r2SCAN gives NiCo(SeO3)2 in P2_1/c a calculated density of 5.57 g/cm³, an energy above the lowest-energy combination of other phases of 28 meV per atom and an E_coh of 4.12 eV atom⁻¹.
PBE gives Ce2PtIn8 in P4/mmm a calculated band gap of 0.00 eV.
r2SCAN gives YHfSbO6 in P-1 a magnetization M of 0.00 μB per atom.
r2SCAN+U predicts that Ba2VWO6 in R-3m has a calculated direct gap Eg^dir of 0.98 eV.
r2SCAN gives YWO4Br in C2/m a magnetization M of 0.00 μB per atom.
r2SCAN gives Ca2BC2N2(CN) in R3m a calculated density of 1.88 g/cm³, an energy above the lowest-energy combination of other phases of 613 meV per atom and an E_coh of 5.58 eV atom⁻¹.
r2SCAN gives Lu2Ni14As3 in R32 a calculated density of 9.80 g/cm³, an energy above the lowest-energy combination of other phases of 97 meV per atom, an E_coh of 4.65 eV atom⁻¹ and a total DOS at the Fermi energy of 0.83 per eV per atom.
r2SCAN+U+rVV10 gives MnHPO4·H2O in Ama2 a formation enthalpy of -1.82 eV atom⁻¹.
r2SCAN+D4 gives Si3(NH3)NH4Br7 in P1 an atomic volume of 22.7 Å³/atom.
r2SCAN predicts that Cs18Cu5O6Te6 in P1 (remark: the magnetic order is undecided) has a largest site-resolved magnetic moment of 0.50 μB, a magnetization of 0.01 T and an E(lowest non-FM order) − E(FM) of 0.0 meV per magnetic atom.
r2SCAN gives ThCr2Si2-type TlCo2Se2 in I4/mmm a net magnetisation per magnetic atom with non-collinear spins allowed of 0.00 μB.
HSE06 predicts that K2PtTe2 in Immm has a calculated band gap of 1.51 eV.
r2SCAN gives Ag7Cr2F9 in P-3 an atomic volume of 14.9 Å³/atom.
r2SCAN+U predicts that KCrCl3 in Pnma has a formation enthalpy of -1.72 eV atom⁻¹. Experimentally, KCrCl3 (phase not stated) has a formation enthalpy of -203.7 kcal/mol.
PBEsol+DMFT at 600 K, paramagnetic predicts that Sm2MgCoO6 in P21/c (double counting: following, kelvin: 600) (remark: 4f moments left out) has a maximum persistent local magnetic moment along one axis in the paramagnetic state (DMFT) of 1.0 μB and a largest unscreened (instantaneous) local moment along one axis within DMFT of 1.54 μB.
r2SCAN gives BiInIr2S6 in R3 (no spin) a calculated density of 7.25 g/cm³ and an E_coh of 4.14 eV atom⁻¹.